rhombohedral KSrP (#166); GW (G₀W₀@r2SCAN); calculated band gap Eg: 1.46 eV
Hg5Se2Te3 (R3m), +1.5% uniaxial strain along [1-100]; DFT (r2SCAN); frequency of the lowest Γ-point optical mode (negative values denote imaginary frequencies): 15.13 cm^-1
hexagonal LuIr (#194); PET-OMat-S (machine-learned potential); bulk modulus B: 119 GPa
orthorhombic TiWAl (#63); DFT (PBEsol); V/N: 15.4 Å3/atom